DFT results

LDA gives Ti6Si2P (P-62m) (using the Ti6Ga2P cell parameters) a calculated energy gap of 0.00 eV. r2SCAN gives V4RhAu3 (I4/mmm) (using the Ta4RhAu3 cell parameters) a magnetization M of 0.97 μB per atom.